{"formula": "(101) α-cristobalite SiO₂ bearing 4.9 OCH₃ groups per nm²", "case": "etch step (*O)3Si(OCH3) + HF(g) → (*O)2SiF(OCH3) + *OH (HF breaking the Si-O back bond), lateral cell size: 1.63 nm²", "xc": "HSE06-D3(BJ)//r²SCAN+rVV10", "computed band gap of the thin slab before the reaction step, including surface states [eV]": 6.95, "highest occupied level of the slab relative to the vacuum level before reaction [eV]": -7.59, "lowest unoccupied level of the slab relative to the vacuum level before reaction [eV]": -0.64, "computed electronic gap of the thin slab model at the TS geometry, counting surface states [eV]": 6.90}